Relaxed structures from a DFT study of interstitial H near the interface of SiO2 on Si0.5Ge0.5(001) strained to Si

They can include metastable forms and reference structures, such as a clean host or a free molecule. Learned potentials proposed many of the starting structures, and made any amorphous part.

A periodic cell (Ge44H7O69Si89, charge -1), relaxed in HSE06:
209
Lattice="10.8886 0 0 0 10.8886 0 0.5626 0.159 30.5215" pbc="T T T"
O 2.867 8.142 0.164
O 8.366 2.659 0.286
Si 4.398 4.114 0.634
Si 1.698 7.067 0.615
Si 1.337 1.267 0.697
Si 9.147 9.092 0.747
Si 3.94 9.303 0.665
Si 7.274 1.529 0.792
Si 7.524 7.336 0.762
Si 9.435 3.77 0.879
Si 2.794 5.347 1.86
Ge 5.635 8.175 1.949
Si 8.318 5.494 2.025
Ge 0.124 8.219 1.972
Si 2.799 10.887 2.005
Ge 5.713 2.786 2.079
Si 8.27 10.794 2.129
Ge 0.102 2.613 2.195
Ge 4.223 6.677 3.277
Ge 4.209 1.375 3.387
Si 1.521 4.076 3.414
Si 1.419 9.601 3.401
Si 7.021 4.157 3.49
Ge 9.727 6.776 3.459
H 4.041 9.349 3.538
Si 6.872 9.522 3.495
Ge 9.594 1.262 3.573
Si 3.132 8.443 4.474
Si 2.884 2.764 4.801
Si 8.312 8.186 4.803
Si 8.34 2.791 4.867
Ge 0.243 5.447 4.897
Ge 5.543 5.4 4.851
Ge 0.103 10.802 4.946
Ge 5.555 10.906 4.895
Ge 1.735 6.956 6.106
Ge 1.541 1.369 6.226
Ge 6.964 6.817 6.223
Ge 6.988 1.41 6.252
Si 4.173 4.076 6.268
Si 9.696 4.098 6.25
Si 4.179 9.545 6.272
Si 9.606 9.461 6.303
Si 2.833 5.449 7.617
Si 8.306 5.408 7.617
Ge 0.192 8.129 7.604
Ge 0.162 2.747 7.664
Ge 5.586 2.768 7.662
Ge 5.576 8.206 7.652
Si 2.83 10.855 7.652
Si 8.29 10.863 7.653
Ge 4.177 1.364 9.025
Si 1.556 4.09 9.046
Ge 9.658 6.779 9.017
Si 1.493 9.516 9.044
Ge 9.637 1.351 9.066
Si 6.987 4.096 9.057
Ge 4.191 6.793 9.057
Si 6.95 9.547 9.061
Si 2.886 2.757 10.447
Ge 11.028 5.382 10.442
Si 2.85 8.209 10.444
Si 8.309 8.172 10.39
Ge 5.546 10.888 10.45
Si 8.303 2.755 10.469
Ge 5.604 5.419 10.468
Ge 11.024 10.841 10.475
Ge 1.565 1.357 11.847
Ge 1.537 6.778 11.839
Si 9.595 9.484 11.816
Ge 6.912 1.402 11.874
Si 4.223 4.075 11.866
Si 9.66 4.07 11.875
Ge 7.01 6.818 11.86
Si 4.16 9.57 11.853
Si 2.91 5.415 13.248
Ge 10.958 8.12 13.206
Ge 5.581 8.245 13.188
Si 8.218 10.801 13.172
Ge 11.068 2.729 13.25
Si 8.339 5.415 13.277
Si 2.862 10.887 13.319
Ge 5.556 2.794 13.37
Ge 9.608 1.249 14.494
Si 1.591 4.074 14.638
Ge 4.264 6.854 14.618
Si 1.458 9.446 14.555
Si 7.017 4.149 14.731
Si 6.906 9.537 14.663
Ge 4.166 1.392 14.821
Ge 9.636 6.78 14.751
Si 8.37 2.657 15.948
Si 10.93 10.718 15.855
Si 2.801 8.168 15.966
Ge 11.129 5.385 16.071
Ge 5.814 5.71 16.11
Si 8.249 8.229 16.07
Si 3.01 2.994 16.208
Ge 5.614 10.882 16.173
O 1.069 0.862 16.603
Si 10.074 3.608 17.22
Si 4.227 4.597 17.342
Si 9.425 9.745 17.346
Si 7.317 1.165 17.405
Si 1.829 6.572 17.38
Si 3.979 9.595 17.361
Si 0.795 2.006 17.712
O 2.285 2.656 17.697
Ge 6.939 7.175 17.774
O 3.067 5.63 17.899
O 8.413 10.928 17.897
H 3.069 10.545 18.058
O 5.019 3.967 18.62
H 9.643 4.009 18.571
O 6.816 2.012 18.709
O 1.105 7.194 18.7
O 9.992 8.945 18.666
Si 5.338 8.548 18.893
O 11.212 1.246 19.06
Si 6.324 3.401 19.371
O 7.546 4.473 19.424
Si 10.638 7.665 19.425
O 9.597 6.412 19.474
Si 8.016 6.023 19.654
O 5.936 9.841 19.735
O 4.769 7.527 20.055
Si 10.929 1.253 20.641
O 5.846 3.102 20.87
O 11.056 8.151 20.91
O 9.343 1.192 21.014
O 0.676 2.612 21.203
O 7.757 6.314 21.246
Si 5.648 10.405 21.227
O 0.708 10.787 21.243
O 4.656 0.785 21.289
O 3.265 2.964 21.526
Si 4.724 2.339 21.735
Si 4.585 7.672 21.659
O 7.05 10.892 21.837
O 1.609 4.97 21.919
Si 10.942 9.443 21.869
O 3.064 7.267 22.015
Si 8.602 0.251 22.116
Si 1.796 3.353 22.085
O 4.946 9.203 22.064
O 9.362 9.713 22.118
O 5.552 6.689 22.489
Si 7.042 6.109 22.688
Si 2.346 6.078 22.838
O 6.994 4.552 23.148
O 5.229 2.521 23.262
O 0.789 9.163 23.267
O 8.74 0.937 23.56
O 1.542 2.836 23.589
O 3.482 5.25 23.634
O 1.348 6.703 23.932
O 7.753 6.95 23.874
Si 6.215 3.492 24.104
H 1.971 3.259 24.337
Si 0.682 8.077 24.453
O 10.042 7.764 24.779
O 7.22 2.553 24.942
Si 8.106 1.202 25.013
O 5.34 4.339 25.166
Si 3.932 5.114 25.169
Si 8.611 7.22 25.22
O 7.206 10.805 25.455
O 2.75 4.223 25.834
O 4.078 6.57 25.829
O 1.401 8.643 25.76
O 9.347 1.45 26.011
O 8.762 5.822 26.032
O 7.968 8.366 26.172
O 5.457 8.824 26.234
Si 6.898 9.552 26.449
H 2.865 10.602 26.383
O 0.791 2.676 26.667
Si 4.565 7.652 26.932
Si 2.168 9.439 26.94
Si 10.184 2.231 27.144
Si 2.061 3.555 27.138
O 9.391 3.61 27.479
Si 9.006 5.188 27.505
O 3.262 8.386 27.551
O 3.168 2.613 27.829
O 5.337 4.134 27.92
O 5.425 6.815 28.024
O 1.098 9.946 28.039
O 6.936 10.16 27.95
O 1.642 4.742 28.131
O 5.407 1.427 28.249
O 10.225 6.022 28.195
O 7.631 5.354 28.326
O 10.368 1.174 28.356
Si 4.614 2.805 28.523
Si 6.048 5.433 28.606
Si 6.174 0.219 29.027
Si 0.6 5.52 29.091
Si 11.047 10.766 29.075
O 9.941 9.758 29.696
O 1.428 6.707 29.801
O 5.115 10.199 29.843
H 7.818 7.228 29.853
O 7.249 0.923 29.991
O 4.467 3.101 30.102
O 10.89 4.477 30.149
H 2.405 2.381 30.231
O 5.77 5.357 30.2
O 1.009 0.354 30.348

A periodic cell (Ge44H7O69Si89, net moment 1 μB), relaxed in HSE06:
209
Lattice="10.8886 0 0 0 10.8886 0 0.5626 0.159 30.5215" pbc="T T T"
O 2.941 7.934 0.003
O 8.313 2.657 0.262
Si 4.077 9.039 0.403
Si 4.41 4.116 0.631
Si 1.707 7 0.583
Si 1.263 1.374 0.749
Si 7.255 1.511 0.793
Si 7.572 7.353 0.783
Si 9.202 9.123 0.778
Si 9.364 3.78 0.865
H 3.34 10.092 1.222
Si 2.793 5.335 1.886
Ge 5.669 8.158 1.943
Si 8.319 5.513 2.03
Ge 0.209 8.246 1.971
Ge 5.731 2.808 2.079
Si 8.281 10.811 2.144
Ge 10.882 2.654 2.234
Si 2.536 0.37 2.365
Ge 4.187 6.746 3.308
Si 1.513 4.051 3.421
Ge 9.745 6.813 3.44
Ge 4.26 1.484 3.485
Si 7.021 4.18 3.505
Si 6.865 9.545 3.484
Si 1.451 9.577 3.517
Ge 9.576 1.25 3.626
Si 2.887 8.189 4.756
Si 8.299 8.197 4.799
Si 2.876 2.805 4.87
Si 8.298 2.778 4.898
Ge 0.18 5.404 4.871
Ge 5.534 5.438 4.859
Ge 5.546 10.891 4.904
Ge 0.095 10.801 5.009
Ge 1.568 6.836 6.234
Ge 6.969 6.829 6.234
Si 4.154 9.515 6.245
Ge 1.537 1.382 6.259
Ge 6.949 1.406 6.292
Si 4.167 4.13 6.305
Si 9.662 4.079 6.279
Si 9.555 9.484 6.331
Si 8.293 5.414 7.635
Ge 0.153 2.754 7.692
Ge 5.561 2.788 7.688
Si 2.857 5.468 7.696
Ge 5.578 8.222 7.654
Ge 11.021 8.176 7.662
Si 2.832 10.854 7.653
Si 8.262 10.88 7.696
Ge 4.166 1.364 9.042
Ge 9.628 1.362 9.094
Si 1.539 4.097 9.079
Si 6.978 4.103 9.077
Ge 4.203 6.839 9.1
Ge 9.639 6.769 9.052
Si 1.5 9.533 9.066
Si 6.93 9.558 9.091
Si 8.293 8.178 10.412
Si 2.877 2.757 10.466
Si 8.296 2.767 10.493
Ge 5.6 5.427 10.49
Ge 11.022 5.39 10.478
Si 2.844 8.23 10.481
Ge 5.535 10.902 10.479
Ge 11.02 10.851 10.496
Si 9.59 9.487 11.832
Ge 1.556 1.365 11.872
Ge 6.908 1.412 11.895
Si 4.217 4.078 11.88
Si 9.652 4.074 11.903
Ge 1.535 6.788 11.864
Ge 7.004 6.822 11.886
Si 4.153 9.587 11.886
Ge 10.952 8.124 13.225
Ge 5.576 8.252 13.21
Si 8.215 10.807 13.185
Ge 11.06 2.733 13.275
Si 2.908 5.419 13.264
Si 8.335 5.422 13.302
Si 2.855 10.9 13.346
Ge 5.554 2.802 13.389
Ge 9.601 1.249 14.513
Ge 4.265 6.854 14.634
Si 1.454 9.449 14.571
Si 1.589 4.08 14.655
Si 6.908 9.543 14.678
Ge 4.168 1.4 14.839
Si 7.016 4.153 14.753
Ge 9.636 6.783 14.773
Si 10.931 10.723 15.872
Si 8.37 2.66 15.968
Si 2.802 8.171 15.976
Ge 11.128 5.385 16.091
Ge 5.817 5.717 16.127
Si 8.256 8.239 16.084
Si 3.016 3.003 16.218
Ge 5.614 10.885 16.186
O 1.08 0.88 16.585
Si 10.08 3.604 17.241
Si 7.315 1.165 17.421
Si 4.229 4.603 17.358
Si 1.831 6.577 17.392
Si 3.979 9.597 17.372
Si 9.431 9.752 17.368
Si 0.809 2.004 17.718
O 2.296 2.661 17.704
Ge 6.947 7.179 17.78
O 3.069 5.637 17.908
O 8.412 10.931 17.909
H 3.067 10.548 18.064
O 5.016 3.967 18.632
H 9.65 4.001 18.593
O 6.806 2.007 18.72
O 1.11 7.207 18.705
O 9.991 8.947 18.683
Si 5.343 8.548 18.899
O 0.358 1.218 19.054
Si 6.321 3.399 19.383
O 7.546 4.468 19.415
Si 10.64 7.662 19.435
O 9.605 6.405 19.461
Si 8.025 6.014 19.648
O 5.944 9.837 19.739
O 4.773 7.52 20.05
Si 10.95 1.229 20.634
O 5.849 3.101 20.882
O 11.054 8.134 20.923
O 9.357 1.16 20.972
O 0.684 2.591 21.202
O 7.769 6.306 21.236
Si 5.663 10.392 21.238
O 0.726 10.767 21.248
O 4.674 0.773 21.304
O 3.272 2.941 21.543
Si 4.736 2.327 21.75
Si 4.595 7.656 21.657
O 7.068 10.875 21.842
O 1.621 4.948 21.93
Si 10.956 9.429 21.882
O 3.077 7.242 22.014
Si 8.622 0.246 22.1
Si 1.801 3.329 22.093
O 4.961 9.184 22.067
O 9.38 9.708 22.142
O 5.56 6.665 22.478
Si 7.052 6.092 22.676
Si 2.371 6.051 22.843
O 7.016 4.537 23.14
O 5.248 2.509 23.275
O 0.811 9.138 23.274
O 8.779 0.985 23.517
O 1.538 2.812 23.596
O 3.506 5.217 23.637
O 7.759 6.94 23.857
O 1.394 6.68 23.953
Si 6.241 3.483 24.105
H 1.983 3.228 24.337
Si 0.704 8.046 24.453
O 10.069 7.7 24.759
O 7.251 2.549 24.947
Si 8.143 1.201 24.974
O 5.376 4.333 25.175
Si 3.968 5.108 25.169
Si 8.627 7.191 25.195
O 7.247 10.783 25.363
O 4.129 6.577 25.806
O 1.39 8.626 25.774
O 2.796 4.228 25.869
O 9.377 1.42 25.994
O 8.74 5.794 26.019
O 8.009 8.353 26.144
O 5.504 8.841 26.25
H 2.869 10.595 26.349
Si 6.96 9.557 26.39
O 0.812 2.676 26.653
Si 4.602 7.658 26.913
Si 2.186 9.43 26.921
Si 10.205 2.218 27.118
Si 2.081 3.545 27.144
O 9.391 3.584 27.459
Si 8.995 5.159 27.484
O 3.292 8.386 27.525
O 3.169 2.593 27.863
O 5.338 4.123 27.927
O 7.072 10.227 27.866
O 5.445 6.813 28.02
O 1.141 9.94 28.048
O 1.644 4.713 28.155
O 10.214 5.991 28.179
O 10.4 1.178 28.348
O 5.421 1.409 28.255
O 7.637 5.33 28.337
Si 4.627 2.789 28.528
Si 6.053 5.426 28.599
Si 6.23 0.184 28.953
Si 0.569 5.474 29.083
Si 11.111 10.793 29.068
O 5.199 10.017 29.635
O 10.015 9.808 29.746
O 1.36 6.665 29.83
H 7.823 7.254 29.881
O 7.21 0.854 30.037
O 4.504 3.086 30.113
O 10.854 4.429 30.14
O 5.766 5.367 30.2
O 1.128 0.422 30.296
H 2.481 2.515 30.412

A periodic cell (Ge88H13O138Si178, charge +1), relaxed in HSE06:
417
Lattice="10.8886 10.8886 0 -10.8886 10.8886 0 0.5626 0.159 30.5215" pbc="T T T"
O 2.869 8.102 0.111
O -8.022 8.157 0.146
O -2.541 2.664 0.268
O -2.507 13.548 0.269
Si 4.158 9.012 0.433
Si 1.679 7.032 0.601
Si -6.95 9.316 0.629
Si -6.48 15.03 0.618
Si 4.399 15.038 0.621
Si 1.703 17.965 0.591
Si -1.745 9.106 0.744
Si -9.565 12.104 0.702
Si 1.275 12.168 0.695
Si -1.719 19.992 0.745
Si -1.459 3.769 0.847
Si -3.381 7.339 0.771
Si -3.601 12.417 0.765
Si 7.275 12.412 0.776
Si -1.441 14.661 0.849
Si -3.312 18.191 0.764
H 3.593 10.173 1.402
Si 2.806 5.367 1.877
Ge -5.265 8.22 1.943
Si 2.818 16.291 1.876
Si -2.573 5.491 2.014
Ge 5.7 8.103 1.989
Ge 0.135 8.225 1.958
Si -8.078 10.864 2.012
Ge -5.176 13.667 2.042
Ge 5.715 13.689 2.046
Si -2.553 16.357 2.033
Ge 0.149 19.111 1.972
Si -2.605 10.813 2.125
Si 8.296 10.813 2.116
Ge 0.106 2.615 2.162
Ge 0.092 13.53 2.212
Si 2.626 11.1 2.253
Ge 4.18 6.733 3.334
Ge -6.678 6.769 3.32
Si 1.528 4.058 3.393
Ge -1.172 6.789 3.442
Si -9.393 9.544 3.436
Ge -6.677 12.27 3.365
Si 1.542 14.987 3.4
Ge -1.17 17.688 3.445
Si -3.873 4.157 3.479
Si -4.009 9.545 3.483
Si 1.439 9.517 3.489
Si 6.88 9.568 3.474
Ge 4.237 12.369 3.459
Si -3.883 15.029 3.472
Ge -1.283 12.15 3.579
Ge 9.626 12.152 3.568
Ge 0.179 5.384 4.849
Si -8.014 8.173 4.758
Si -2.586 8.192 4.804
Si 2.879 8.173 4.774
Si -8.008 13.642 4.801
Ge -5.328 16.308 4.847
Ge 5.56 16.327 4.84
Si -2.596 19.082 4.801
Si -2.573 2.761 4.859
Ge -5.354 10.894 4.869
Ge 5.532 10.891 4.887
Si -2.584 13.652 4.873
Si 2.862 13.709 4.861
Ge 0.176 16.289 4.863
Ge 0.149 21.689 4.931
Ge 0.118 10.817 4.97
Ge -3.911 6.819 6.235
Ge 1.566 6.797 6.228
Si -6.732 9.514 6.219
Si 4.153 9.515 6.236
Ge -9.342 12.258 6.237
Si -6.704 14.967 6.242
Ge -3.918 17.707 6.233
Ge 1.573 17.701 6.232
Si -1.225 4.066 6.256
Si -1.297 9.48 6.298
Ge -3.933 12.271 6.262
Ge 1.542 12.27 6.255
Ge 6.967 12.278 6.261
Si -1.228 14.958 6.257
Si 4.198 15.011 6.274
Si -1.284 20.379 6.272
Si -2.579 5.403 7.628
Ge -5.317 8.215 7.636
Ge 0.143 8.161 7.646
Ge 5.572 8.209 7.643
Si -8.043 10.847 7.639
Si 2.843 10.854 7.649
Si -2.583 16.294 7.629
Ge 0.137 19.056 7.64
Ge 0.152 2.739 7.667
Si 2.876 5.417 7.661
Si -2.605 10.866 7.669
Si 8.294 10.864 7.659
Ge 0.143 13.636 7.68
Ge -5.314 13.657 7.661
Ge 5.58 13.661 7.662
Si 2.872 16.329 7.681
Ge -1.241 6.765 9.044
Si 1.507 9.519 9.047
Ge -6.712 12.247 9.027
Ge 4.182 12.253 9.03
Ge -1.243 17.658 9.042
Si 1.507 20.41 9.042
Si 1.544 4.073 9.056
Ge 4.201 6.812 9.076
Si -3.947 9.542 9.062
Si 6.948 9.545 9.057
Ge -1.262 12.243 9.085
Ge 9.632 12.244 9.078
Si -3.906 14.978 9.055
Si 1.544 14.969 9.062
Si 6.988 14.979 9.058
Ge 4.207 17.717 9.086
Si -2.595 8.168 10.405
Si 8.293 8.169 10.405
Si 2.88 2.744 10.456
Ge 0.152 5.383 10.46
Si 2.844 8.21 10.465
Ge 0.14 10.84 10.477
Ge -5.335 10.895 10.457
Ge 5.558 10.895 10.455
Si -2.597 13.648 10.486
Si 2.88 13.635 10.459
Si 8.297 13.646 10.485
Ge -5.277 16.306 10.473
Ge 0.148 16.276 10.461
Ge 5.613 16.308 10.473
Si 2.841 19.106 10.469
Ge 0.141 21.729 10.474
Si -1.292 9.484 11.815
Si 9.597 9.486 11.814
Si -1.23 4.072 11.882
Si 4.221 4.074 11.861
Ge -3.88 6.809 11.879
Ge 1.54 6.776 11.862
Si -6.729 9.584 11.858
Si 4.162 9.58 11.853
Ge -9.328 12.238 11.859
Ge 1.561 12.238 11.859
Ge -3.978 12.292 11.891
Ge 6.913 12.292 11.89
Si -1.232 14.963 11.882
Si 4.223 14.965 11.862
Ge -3.882 17.699 11.878
Ge 1.54 17.667 11.863
Ge 0.064 8.121 13.216
Ge -5.317 8.245 13.194
Ge 5.572 8.245 13.195
Si -2.662 10.802 13.179
Si 8.227 10.802 13.179
Ge 0.063 19.01 13.216
Ge 0.172 2.724 13.256
Si -2.543 5.414 13.294
Si 2.919 5.407 13.262
Si -8.024 10.89 13.333
Si 2.867 10.888 13.33
Ge 0.171 13.613 13.255
Si -2.545 16.305 13.294
Si 2.918 16.296 13.263
Ge -5.34 13.687 13.38
Ge 5.549 13.686 13.38
Ge -1.28 12.138 14.507
Ge 9.608 12.137 14.507
Si 1.591 4.063 14.64
Ge 4.263 6.854 14.629
Si 1.462 9.447 14.557
Si 1.59 14.951 14.641
Ge 4.262 17.743 14.63
Si 1.461 20.335 14.557
Si -3.98 9.536 14.659
Si 6.909 9.536 14.659
Si -3.872 15.036 14.738
Si 7.017 15.035 14.739
Ge -1.25 6.782 14.766
Ge -6.723 12.286 14.833
Ge 4.164 12.285 14.834
Ge -1.251 17.672 14.766
Si 0.052 10.724 15.865
Si 0.053 21.614 15.864
Si 2.801 8.172 15.974
Si -2.518 13.547 15.958
Si 8.372 13.547 15.959
Si 2.801 19.061 15.975
Ge 0.249 5.378 16.075
Ge -5.068 5.717 16.118
Ge 5.822 5.72 16.118
Si -2.639 8.238 16.078
Si 8.251 8.24 16.079
Ge 0.248 16.267 16.074
Si 3.012 2.998 16.218
Ge -5.268 10.879 16.172
Ge 5.621 10.879 16.173
Si 3.008 13.884 16.223
O 1.087 0.889 16.571
O 1.083 11.773 16.581
Si -0.808 3.608 17.23
Si -0.81 14.498 17.229
Si 4.232 4.606 17.351
Si 1.83 6.575 17.384
Si -6.904 9.603 17.365
Si 3.984 9.602 17.365
Si -1.456 9.752 17.358
Si 9.434 9.755 17.358
Si -3.573 12.054 17.41
Si 7.316 12.055 17.411
Si 4.23 15.492 17.352
Si 1.829 17.464 17.384
Si 0.806 2.006 17.711
O 2.295 2.662 17.706
Si 0.799 12.894 17.717
O 2.289 13.548 17.711
Ge -3.944 7.181 17.78
Ge 6.945 7.182 17.78
O 3.072 5.639 17.899
O -2.471 10.935 17.897
O 8.418 10.937 17.898
O 3.07 16.526 17.899
H -7.816 10.564 18.043
H 3.073 10.563 18.043
H -1.239 4.012 18.579
O -5.869 14.858 18.623
H -1.242 14.905 18.577
O 5.019 14.86 18.625
O 1.105 7.203 18.695
O -0.896 8.948 18.671
O -4.079 12.902 18.707
O 6.809 12.904 18.707
O 1.104 18.091 18.696
O -0.897 19.838 18.672
Si -5.547 8.554 18.898
Si 5.341 8.554 18.9
O 0.34 1.216 19.04
O 0.322 12.111 19.047
O -3.34 4.475 19.416
Si -0.249 7.667 19.431
Si -4.564 14.291 19.376
Si 6.325 14.293 19.378
O -3.34 15.362 19.413
Si -0.25 18.557 19.432
O -1.287 6.412 19.467
O -1.287 17.302 19.469
Si -2.865 6.021 19.654
O -4.946 9.846 19.734
O 5.939 9.848 19.734
Si -2.865 16.908 19.652
O -6.119 7.53 20.049
O 4.77 7.53 20.054
Si 0.054 1.244 20.623
Si 0.044 12.134 20.633
O 0.17 8.149 20.915
O -5.038 13.992 20.874
O 5.852 13.994 20.876
O 0.169 19.041 20.915
O -1.542 12.077 21.006
O 9.353 12.07 20.979
O 0.683 2.615 21.166
O -3.127 6.319 21.24
Si -5.235 10.407 21.23
Si 5.658 10.408 21.232
O -10.165 10.787 21.242
O 0.714 10.785 21.243
O 0.683 13.501 21.173
O -3.131 17.201 21.238
O -6.228 11.674 21.287
O 4.667 11.676 21.298
O -7.62 13.855 21.522
O 3.27 13.852 21.526
Si -6.302 7.673 21.655
Si 4.588 7.674 21.66
Si -6.163 13.227 21.734
Si 4.729 13.23 21.739
O -3.834 10.894 21.841
O 7.064 10.89 21.835
O 1.613 4.972 21.905
Si 0.057 9.444 21.872
O 1.61 15.856 21.911
Si 0.067 20.336 21.873
O 3.066 7.272 22.014
O 3.066 18.154 22.008
Si 1.793 3.353 22.064
O -5.938 9.202 22.061
O 4.958 9.202 22.065
O -1.522 9.714 22.123
O 9.379 9.723 22.135
Si -2.28 11.14 22.113
Si 8.617 11.148 22.099
Si 1.795 14.237 22.07
O -5.337 6.686 22.483
O 5.553 6.686 22.487
Si -3.845 6.113 22.681
Si -3.847 16.991 22.679
Si 2.347 6.078 22.827
Si 2.352 16.961 22.828
O -3.883 4.558 23.146
O -3.891 15.436 23.142
O 0.791 9.162 23.273
O -5.661 13.407 23.264
O 5.233 13.417 23.268
O 0.81 20.049 23.268
O 8.762 11.872 23.527
O 1.522 2.833 23.566
O 3.486 5.252 23.625
O -2.137 11.834 23.557
O 1.526 13.715 23.571
O 3.491 16.129 23.621
O 1.352 6.696 23.93
O -3.139 6.962 23.866
O 1.367 17.583 23.937
O -3.131 17.83 23.865
Si -4.671 14.378 24.097
Si 6.225 14.389 24.1
H 1.971 3.246 24.307
H 1.98 14.123 24.311
Si 0.683 8.068 24.448
Si 0.697 18.957 24.445
O -0.842 7.755 24.787
O -0.832 18.639 24.766
O -3.665 13.444 24.944
O 7.228 13.45 24.946
Si -2.782 12.092 25.002
Si 8.119 12.103 24.977
Si 3.94 5.115 25.154
Si -2.281 7.221 25.209
O -5.542 15.229 25.165
O 5.355 15.239 25.169
Si 3.941 16.001 25.153
Si -2.264 18.099 25.198
O -3.683 10.805 25.441
O 7.222 10.8 25.385
O 2.758 4.225 25.826
O 4.092 6.569 25.83
O 1.399 8.629 25.765
O 2.769 15.094 25.824
O 4.067 17.454 25.828
O 1.396 19.524 25.767
O -2.143 5.817 26.021
O -1.552 12.332 26.023
O 9.345 12.325 26.006
O -2.118 16.707 26.029
O -2.921 8.364 26.172
O 7.982 8.36 26.151
O -5.434 8.824 26.217
O 5.472 8.84 26.22
Si -3.992 9.552 26.424
Si 6.924 9.558 26.384
H -8.034 10.611 26.384
H 2.847 10.617 26.365
O 0.792 2.669 26.662
O 0.789 13.563 26.663
Si -6.326 7.654 26.914
Si 4.577 7.667 26.908
Si -8.719 9.436 26.933
Si 2.17 9.441 26.921
Si -0.705 2.225 27.128
Si 2.063 3.553 27.115
Si -0.706 13.121 27.138
Si 2.061 14.445 27.116
O -1.497 3.604 27.475
Si -1.889 5.181 27.484
O 3.282 8.409 27.541
O -1.492 14.5 27.496
Si -1.882 16.078 27.498
O -7.619 8.393 27.551
O -7.723 13.504 27.826
O 3.153 13.506 27.847
O -3.964 10.167 27.931
O 6.991 10.205 27.88
O 5.342 15.025 27.926
O -5.56 15.053 27.92
O -5.46 6.823 28.015
O 5.433 6.853 28.033
O 1.646 4.739 28.117
O 1.116 9.94 28.05
O 1.644 15.642 28.105
O 1.107 20.826 28.052
O -0.671 6.02 28.18
O -0.674 16.914 28.214
O -3.251 5.354 28.333
O 5.39 12.324 28.281
O -5.466 12.355 28.27
O -3.255 16.256 28.33
O -0.507 12.068 28.364
O 10.368 12.06 28.355
Si -6.283 13.723 28.514
Si 4.599 13.714 28.525
Si -4.838 16.348 28.592
Si 6.055 16.334 28.59
Si -4.706 11.121 29.003
Si 6.216 11.111 28.959
Si 0.592 5.506 29.057
Si 0.16 10.76 29.058
Si 11.037 10.755 29.06
Si 0.61 16.41 29.069
O 9.928 9.743 29.69
O -0.943 9.754 29.698
O 5.171 10.107 29.73
O 1.413 6.689 29.798
O -5.774 10.228 29.833
O 1.436 17.594 29.793
H -3.106 7.25 29.864
H -3.107 18.124 29.87
O -3.615 11.792 29.981
O 7.239 11.774 30.002
O 0.002 4.465 30.127
O -6.457 14.043 30.095
O 4.435 14.031 30.107
O 0.044 15.359 30.148
H 2.487 2.266 30.236
O 5.773 5.395 30.198
O 5.778 16.268 30.195
H 2.497 13.211 30.266
O -9.925 11.214 30.374
O 1.004 11.226 30.359
